First-principles data

* Ba2BiCl (space group #166): r2SCAN+rVV10 occupation n_3p per Cl atom 5.8, barycentre of the filled part of the Cl 3p band referenced to the valence band edge Ev -4.86 eV
* CsIrZnH6 (space group #149): r2SCAN me* in the ab plane 1.1 mₑ, electron mass parallel to the c-axis 1.5 mₑ
* BeCN2 (space group #119): r2SCAN electron DOS effective mass 1.7 mₑ, CB effective density of states at 300 K 5.3e+19 cm^-3, energy distance from the lowest conduction band to the next 1.94 eV, hole mass 0.82 mₑ, mh* (DOS) 2.7 mₑ, effective density of states in the valence band at 300 K 1.1e+20 cm^-3
* EuPaO4 (space group #166): r2SCAN E above hull 0.0 meV atom⁻¹, cohesive energy Ec 7.07 eV atom⁻¹, ρ_calc 9.27 g/cm³, formation energy with SOC -3.775 eV atom⁻¹
* LiCeTe2 (space group #166): HSE06 calculated Eg (direct) 2.10 eV
* CoAu3(NH3)6(CN)6·2H2O (space group #2): r2SCAN+rVV10 energy spacing of the two uppermost valence bands 0.78 eV
* K2U2ZrS6 (space group C2/m): r2SCAN+rVV10 occupation n_3p per S atom 4.7, barycentre of the filled part of the S 3p band referenced to the Fermi energy -3.86 eV
* LaEuAu2 (space group P21/m), 151Eu Mössbauer spectrum: r2SCAN δIS (Eu, rel. to EuF3) -6.6 mm/s, signed quadrupole coupling constant (QCC) of Eu 9.38 mm/s, principal component of the electric field gradient at the europium site 7.46 ×10²¹ V/m², asymmetry parameter of the electric field gradient at Eu 0.75
* VW3Cr4 (space group #123): r2SCAN small-sphere absorption in water over the 400–700 nm range 8.3 μm²/μm³, small-sphere absorption in water over the 700–1350 nm range 3.3 μm²/μm³
* Sc5Rh6In (space group #65): r2SCAN (remark: metallic, and in good metals electrons carry most of the heat) bulk modulus divided by modulus of rigidity 2.30, longitudinal acoustic velocity 5.52 km/s, shear sound velocity 2.89 km/s, average speed of sound 3.24 km/s, Debye temperature θD 379 K, minimum lattice thermal conductivity 0.97 W m⁻¹ K⁻¹
* Ti3Pd2Si3 (space group #63): r2SCAN B0 167 GPa
* La2ZnGe3 (space group #25): r2SCAN average net Bader charge per La atom 1.43 e, average net Bader charge per Zn atom -0.32 e, average net Bader charge per Ge atom -0.84 e
* Zr4IrAu (space group #123): r2SCAN (ρλ)_max (worst transport axis) 35.0 ×10⁻¹⁶ Ω m²
* Mo(PO4)F (space group #12): r2SCAN+U shifted to the HSE06 gap long-wavelength limit of the optical refractive index n∞ 1.86, clamped-ion dielectric permittivity ε(∞) 3.47, RI at 589 nm 1.97, birefringence in the long-wavelength limit 0.214, optical anisotropy Δn (589 nm) 0.298, direct-transition absorption onset at α = 1 × 10⁴ cm⁻¹ 2.22 eV
* Hf3IrN (space group #63): r2SCAN (ρλ)_max (worst transport axis) 41.8 ×10⁻¹⁶ Ω m²
* MnCo4Al5 (space group #123): r2SCAN logarithmic volume derivative of the magnetic moment 3.11, bulk modulus of elasticity 148 GPa
* Li3Ni(BO3)2 (space group #2): r2SCAN+U energy separation to the next valence band of the same spin 0.00 eV
* Ba2Ag3AlGe4 (space group #115): r2SCAN dNN(Ag–Ge) 2.69 angstrom, dNN(Al–Ge) 2.70 angstrom, dNN(Ba–Ag) 3.44 angstrom
* K2Cu2NpTe4 (space group C2/m): HSE06 calculated Eg (direct) 0.76 eV
* ScRu (space group #74): r2SCAN reflectivity at 450 nm 52 %, reflectivity at 550 nm 54 %, reflectivity at 633 nm 55 %, reflectivity at 650 nm 56 %
* SrYb(OH)2Cl2 (space group #156): r2SCAN me* in the ab plane 0.44 mₑ, electron mass parallel to the c-axis 0.46 mₑ
* TlPaBr6 (space group #148): r2SCAN+rVV10 average QTAIM atomic volume of Tl 32.9 Å³, average QTAIM atomic volume of Pa 18.9 Å³, average QTAIM atomic volume of Br 39.4 Å³
* Ca3RhAs2 (space group #62): r2SCAN formation energy per atom -1.12 eV atom⁻¹
* Sr2Rh3PtBi4 (space group #115): r2SCAN+rVV10 occupation n_6p per Bi atom 3.5, barycentre of the filled part of the Bi 6p band referenced to the Fermi energy -3.46 eV
* thallium cobalt trichloride (space group #61): r2SCAN+U abs(m_spin) on Co (SOC) 2.66 μB
* RbLi2InCl6 (space group R-3): r2SCAN+rVV10 abs(CQ) for Li 0.0061 MHz, maximum lithium nuclear quadrupole resonance (NQR) frequency 0.003 MHz, principal component of the electric field gradient at the indium site 0.94 ×10²¹ V/m², asymmetry parameter of the electric field gradient at In 0.00, abs(CQ) for In 17.6 MHz, maximum indium nuclear quadrupole resonance (NQR) frequency 2.93 MHz
* La3Au4Si4 (space group #71): r2SCAN unscreened plasma frequency 2.94 eV, square root of the mean-square Fermi velocity 4.43 ×10⁵ m/s, ρ0 × λ 27.7 ×10⁻¹⁶ Ω m², minimum plasma frequency 1.88 eV, highest plasma frequency ωp in any direction 3.42 eV, electrical resistivity times electron mean free path (ρ·λ) for transport along the best axis 21.7 ×10⁻¹⁶ Ω m²
* Rb3K2NaBr6 (space group #12): r2SCAN+rVV10 dNN(Na–Br) 3.09 angstrom, dNN(K–Br) 3.25 angstrom, dNN(Rb–Br) 3.35 angstrom
* W2TeSe3 (space group #156): HSE06 calculated band gap 1.29 eV
* Sr3GeO5 (space group P4/ncc): r2SCAN me* in the ab plane 0.42 mₑ, electron mass parallel to the c-axis 0.40 mₑ
* C13H15CuN3O5 (space group #7): r2SCAN+rVV10 bulk modulus divided by modulus of rigidity 2.31, longitudinal acoustic velocity 3.90 km/s, shear sound velocity 2.04 km/s, average speed of sound 2.29 km/s, Debye temperature θD 322 K, minimum lattice thermal conductivity 1.0 W m⁻¹ K⁻¹
* orpiment (arsenious sulfide) (space group #14): r2SCAN+rVV10 effective mass of conduction electrons along a direction inclined 28° to the reciprocal lattice vector a* 1.3 mₑ, electron effective mass along the b axis 1.4 mₑ, electron effective mass at 28° from the c axis 2.1 mₑ